First-principles data

Sc₃GaN [Pm3̄m] by DFT-r2SCAN -> shear elastic modulus 95 GPa, Young's modulus 225 GPa
Sc2N [Fd-3m] by DFT-r2SCAN -> shear elastic modulus 66 GPa, Young's modulus 165 GPa
K₂CrO₃ [Cmc2₁] by r2SCAN+U -> shear elastic modulus 15 GPa, Young's modulus 41 GPa
AuGa2 [Fm-3m] by DFT-r2SCAN -> shear elastic modulus 19 GPa, Young's modulus 53 GPa